Calculated properties

formula	symmetry	case	functional	remark	result	expt.
AlN	F-43m	+2% uniaxial strain along [001], other dimensions held	DFT-PBEsol	-	orientationally averaged electronic relative permittivity εr,∞ 4.683; isotropically averaged refractive index n(λ → ∞) 2.164; birefringence n∥ − n⊥ relative to the optic axis -0.003	unstrained AlN (phase not stated): refractive index = 2.2 (single crystal, approximate, nearly constant over 400-600 nm); unstrained AlN (zinc blende, F-43m): electronic permittivity = 4.2
AlGaInN3	#156	-	DFT-r2SCAN	doubtful	orientationally averaged electronic relative permittivity εr,∞ 5.721	-
Ga3AlIn2N6	P31m	-	DFT (LDA)	doubtful	orientationally averaged electronic relative permittivity εr,∞ 6.368; isotropically averaged refractive index n(λ → ∞) 2.523	-
rock-salt strontium telluride	-	(111) plane strained biaxially by -2.4%	DFT-r2SCAN	-	orientationally averaged electronic relative permittivity εr,∞ 5.553; isotropically averaged refractive index n(λ → ∞) 2.357; birefringence n∥ − n⊥ relative to the optic axis 0.015	unstrained SrTe (Fm-3m): refractive index = 2.46 (at 535 nm)
GaInS2	#164	(0001) plane strained biaxially by -0.75%	PBE+D3(BJ)	doubtful	orientationally averaged electronic relative permittivity εr,∞ 6.796; isotropically averaged refractive index n(λ → ∞) 2.607	-
CdHgBe2S4	P3m1	+0.75% uniaxial strain along [0001]	DFT-PBEsol	doubtful	orientationally averaged electronic relative permittivity εr,∞ 6.917	-
zinc oxide (ZnO)	-	P = 8 GPa	DFT-PBE	doubtful	orientationally averaged electronic relative permittivity εr,∞ 4.927	ZnO (P63mc) at ambient pressure: electronic permittivity = 3.72
C3Si2Ti	#119	ε_biax = +2% in the (001) plane, all other strains zero	DFT-PBE	doubtful	orientationally averaged electronic relative permittivity εr,∞ 10.91	-
MgZn2O3	P3m1	-	DFT-PBEsol	doubtful	orientationally averaged electronic relative permittivity εr,∞ 4.349; isotropically averaged refractive index n(λ → ∞) 2.085	-
calcium oxide (CaO)	-	-	r2SCAN+D3(BJ)-ATM	-	orientationally averaged electronic relative permittivity εr,∞ 3.526	electronic permittivity = 3.27
AlAs2Ga	#115	-	DFT-PBEsol	doubtful	orientationally averaged electronic relative permittivity εr,∞ 11.77	-
zinc-blende cadmium sulfide	-	-	DFT-PBEsol	doubtful	orientationally averaged electronic relative permittivity εr,∞ 6.582	electronic permittivity = 5.27 (zincblende)
3R-molybdenum disulfide	-	ε_biax = -3% in the (0001) plane, all other strains zero	PBE+D2	-	orientationally averaged electronic relative permittivity εr,∞ 13.16	unstrained MoS2 (2H, P63/mmc): electronic permittivity = 15.2 (in the basal plane, infrared reflectivity)
Cs3As	Fm-3m	at 2 GPa	DFT-PBE	doubtful	orientationally averaged electronic relative permittivity εr,∞ 9.006; isotropically averaged refractive index n(λ → ∞) 3.001	-
S5SeSn3	#156	-	PBE+D3(BJ)	doubtful	orientationally averaged electronic relative permittivity εr,∞ 8.774; isotropically averaged refractive index n(λ → ∞) 2.962	-
strontium magnesium tungstate (Sr2MgWO6)	#87	P = 20 GPa	DFT-PBE	-	orientationally averaged electronic relative permittivity εr,∞ 4.450; isotropically averaged refractive index n(λ → ∞) 2.110; birefringence n∥ − n⊥ relative to the optic axis 0.019	-